formula, space group, case, functional, remark, result
non-crystalline In-Zn oxide of metal composition In:Zn = 1:5, -, "O atom (bonded to 1 In and 3 Zn; 3.73 Å from the defect) at an O vacancy (charge 0; the missing O was bonded to 4 Zn; nearest metals Zn at 1.4 Å, Zn at 1.7 Å, Zn at 2.1 Å, Zn at 2.5 Å and Zn at 3.6 Å)", DFT-r2SCAN, not checked against measurements; a learned potential made the glass; with the core hole its sign may differ, "initial-state chemical shift of the O 1s binding energy from its mean in the defect-free film -0.42 eV; ΔE_B(O 1s, initial state) with respect to the same site in the defect-free cell 0.13 eV"
amorphous InGaZnO4, -, "O atom (bonded to 1 In and 3 Zn; 3.18 Å from the defect) at interstitial H (charge +1; as a hydroxyl; nearest metals Zn at 2.3 Å, Ga at 2.4 Å, Zn at 2.8 Å, In at 3.0 Å and Ga at 3.1 Å)", HSE06 on r2SCAN geometries, such values missed their lab check; a learned potential made the glass; the structure isn't a minimum in HSE06; includes a lasting rearrangement of the glass, ¹⁷O quadrupole coupling C_Q (eQV_zz/h) 1.81 MHz
layer of Me-amd* on Rh(111), -, "1.01 nm² cell, Me-amd: N,N'-dimethylacetamidinate", rev-vdW-DF2, "not checked against measurements; the surface itself rearranges; at best metastable in rev-vdW-DF2; a forced packing, past saturation", "mean energy of formation per adspecies at a surface density of 5.0 nm⁻², relative to CH4(g), NH3(g) and H2(g) 4.95 eV"
"a 6-atom Ir cluster on Si(111), with one CH3 on each top Si atom", -, unreacted with the surface, HSE06+D3(BJ)//r2SCAN+rVV10, "the same calculation in r2SCAN+rVV10 missed its lab check; may include a change of the surface itself; a larger cell may hold a lower, longer shape; rests on an intact structure that is metastable against reacting with the surface; the flat form isn't level", energy of the heaped or upright form less the flat-lying form -1.09 eV
amorphous SiO2 surface with an OH density of 4.1 nm⁻², -, "reaction O-[C5H13O2Si]* + Ru(EtCp)(dmpd) → O-Ru(EtCp)* + [C5H13O2Si]dmpd (Ru(EtCp)(dmpd) = (2,4-dimethylpentadienyl)(ethylcyclopentadienyl)ruthenium) at a full inhibitor layer of trimethoxy(propyl)silane (bound by Si(nPr)(OMe)3 + H* → SiC5H13O2* + CH4O; 2.8 per nm²), less one molecule per cell,, 1.45 nm² periodic slab, gas held at 10 Pa", transition-state theory on optB88-vdW//r2SCAN+rVV10, "not checked against measurements; a higher saddle may lie on the way; from a constrained structure, not a true saddle; one patch of a glass that a learned potential made; the separated products may be too high; the slab has a lower form; with estimated vibrations", "log10 of net reaction events per site per second at 150 °C, disregarding competing reactions -28.8; log10 of net reaction events per site per second at 250 °C, disregarding competing reactions -22.6; log10 of net reaction events per site per second at 350 °C, disregarding competing reactions -18.4"
monoclinic HfO2, "P21/c, monoclinic", "Si dopant on a Hf site, charge -1, spin 1/2, about C1 symmetry, nucleus: Hf with 7 O at 2.03 to 2.24 Å, 3.46 Å from the atom with the most spin", DFT-HSE06, the isotropic part lacks core polarization, ¹⁷⁷Hf A-tensor eigenvalue of smallest magnitude 14.2 MHz; ¹⁷⁷Hf A-tensor eigenvalue of intermediate magnitude 14.5 MHz; ¹⁷⁷Hf principal hyperfine coupling constant (largest in magnitude) 17.2 MHz
isolated Cu atom dissolved interstitially in an amorphous Si-rich SiN:H dielectric (H atomic fraction 13%), -, "energetically preferred site of each cell, arithmetic mean over cells", PBEsol on r2SCAN geometries, not checked against measurements; the glass is a bond-switching model; the guest binds to a flaw of the glass in some cells, (+1/-1) transition level above the valence band 1.30 eV
SiH4 on unterminated Ge(111)-(2×2) adatom/rest-atom surface, -, "not dissociated, surface concentration 0.60E14 cm-2", r2SCAN+rVV10, -, "sum of the net atomic Bader charges over the adsorbate -0.03 e; adsorption-induced change in vacuum level, ΔE_vac -0.02 eV"
diamond (C), -, "substitutional Bi, defects of charge +1, ignoring scattering from mobile carriers", r2SCAN + T-matrix and Boltzmann transport, this method missed its lab check on dopants that give free carriers, "κ_L at 300 K with 1 × 10¹⁷ defects/cm³ 2310 W/m-K; κ_ph (T = 300 K, n_def = 1 × 10¹⁸ cm⁻³) 2110 W/m-K; lattice thermal conductivity at 300 K for a defect concentration of 1 × 10¹⁹ cm⁻³ 1370 W/m-K; 300 K lattice thermal conductivity at a defect density of 1E20 cm-3 401 W/m-K"
elementary step N2H4* → NH2NH* + H* on O-covered Ru(0001) with 11.8 preadsorbed O atoms per nm², -, simulation cell of 1.02 nm² in the surface plane, optB88-vdW//rev-vdW-DF2, not checked against measurements, ΔE_r (each adsorbed species calculated separately) 0.23 eV
Mo(110)-(2×1) with 0.5 ML of O in threefold hollow sites, -, "C atom (in CH3; bonded to 3 H, and to 3 Mo of the surface) of reacted AlMe2Cl (split into CH3AlCl (on Mo and O) and CH3 (on Mo)), adsorption density 0.89 nm⁻²", RPBE ΔSCF on r2SCAN+rVV10 geometries, "its lab check passed, but had no case like this; other products may be lower", Fermi-referenced C 1s XPS binding energy calibrated to a single measured peak 283.82 eV
gaseous Si(SiMe3)F3, -, name: trifluoro(trimethylsilyl)silane, ωB97M-V without VV10//ωB97X-D3(BJ), -, net dipole moment 3.47 D
the gas-phase ion-pair formation e⁻ + C2F5Cl → C2F5⁺ + Cl⁻ + e⁻, -, parent molecule: chloropentafluoroethane, r2SCAN-D4//ωB97X-D3(BJ), not checked against measurements, thermochemical threshold at 0 K 9.23 eV
Se-site N in free-standing 2H-WSe2 single layer, -, -, r2SCAN+rVV10, such values missed their lab check, (+1/0) donor level above the valence band -0.25 eV; (+1/0) donor level below the conduction band 1.96 eV; (+1/0) transition level referenced to vacuum -5.60 eV; (0/-1) acceptor level above the valence band 0.71 eV; (0/-1) acceptor level below the conduction band 1.00 eV; (0/-1) transition level referenced to vacuum -4.64 eV
beta-Si3N4, P63/m, "B on Si's site next to P on Si's site, charge -1, spin 1/2, about C1 symmetry, nucleus: N with 1 B at 1.60 Å, 1 P at 1.67 Å and 1 Si at 1.76 Å, 1.67 Å from the atom with the most spin", r2SCAN on HSE06 geometries, this charge is never the stable one, ¹⁴N quadrupole coupling constant e²qQ/h -2.47 MHz; spin density integrated over the atom's Voronoi cell 0.098 electrons
InGaZnO4 in the R3m structure with 25% Sn occupancy of the In positions (dopant density 3.1×10²¹ cm⁻³), -, "Ga and Zn ordered into separate layers, periodic impurities in the neutral charge state, lattice vectors from r2SCAN before doping, SOC off", TASK on r2SCAN geometries, the same calculation in HSE06 missed its lab check; the Fermi level is uncertain, Fermi energy referenced to the VBM 4.173 eV; increase in the optical absorption threshold energy 1.511 eV
amorphous Al2O3 surface with an OH density of 7.2 nm⁻², -, "reaction [C6H6N]* + AlMe2(OiPr) → Me* + [C6H6N]AlMe(OiPr) (AlMe2(OiPr) = isopropoxodimethylaluminium) at a full inhibitor layer of aniline (bound by aniline + OH* → C6H6N* + H2O; 4.5 per nm²), lateral cell area: 1.11 nm²", r2SCAN+rVV10, not checked against measurements; one patch of a glass that a learned potential made; the slab has a lower form, "reaction energy before product desorption, relative to the separated reactants -0.23 eV; ΔE_r for non-interacting reactants going to non-interacting products 0.58 eV"
isolated neutral Pd–Os atom pair, -, "most stable electronic state found, E = 0 for the dissociated atoms", scalar-relativistic PBE0, "not checked against measurements; lacks spin-orbit coupling, which matters here", interatomic potential at 1.1 Å 150.3 eV; interatomic potential at 1.2 Å 92.28 eV; interatomic potential at 1.3 Å 56.64 eV; interatomic potential at 1.4 Å 34.80 eV; interatomic potential at 1.5 Å 21.05 eV; interatomic potential at 1.6 Å 12.52 eV